Computed values

Q: What does r2SCAN give for Sn3 Ti2 (Cmce, No. 64)?
A: The net magnetization is 0.00 μB/atom.

Task: estimate the HSE06+D3 result for K3CaHP2O8 (C2/m).
Answer: net magnetization 0.00 μB/atom

Task: estimate the r²SCAN+rVV10 result for monoclinic GeAs.
Answer: net magnetization 0.00 μB/atom

Task: estimate the r²SCAN+rVV10 result for Ga2 Ge2 O7 (C2/c, No. 15).
Answer: net magnetization 0.00 μB/atom

Task: estimate the rev-vdW-DF2 result for AlS (P63/mmc).
Answer: net magnetization 0.00 μB/atom

Q: What does r2SCAN give for TaFeAs (Pnma)?
A: The net magnetization is 0.00 μB/atom.

Q: What does r²SCAN+rVV10 give for Ba8 Bi4 O3 (I4/mmm, No. 139)?
A: The net magnetization is 0.00 μB/atom.

Q: What does r²SCAN+U+rVV10 give for BaTiF6 (Fm-3m)?
A: The net magnetization is 0.00 μB/atom.

Task: estimate the r2SCAN result for Ge1 S2 Sc4 (I4/mmm, No. 139).
Answer: net magnetization 0.00 μB/atom

Task: estimate the r2SCAN result for Ge1 Ir1 O4 (Cmmm, No. 65) (remark: the magnetic order is undecided).
Answer: net magnetization 0.00 μB/atom

Q: What does r2SCAN give for AgMnInTe3 (I-42d)?
A: The net magnetization is 0.00 μB/atom.

Q: What does r2SCAN give for Ag3 Al5 (R3m, No. 160)?
A: The net magnetization is 0.00 μB/atom.

Q: What does r2SCAN give for Ca1 Ir2 Si2 (I4/mmm, No. 139)?
A: The net magnetization is 0.00 μB/atom.

Task: estimate the r2SCAN result for Y2CdS4 thiospinel.
Answer: net magnetization 0.00 μB/atom

Task: estimate the PBEsol result for B2 C1 Ni2 Y1 (I4/mmm, No. 139).
Answer: net magnetization 0.00 μB/atom

Task: estimate the HSE06 result for Ga1 In1 O5 Sn1 (P2/m, No. 10).
Answer: net magnetization 0.00 μB/atom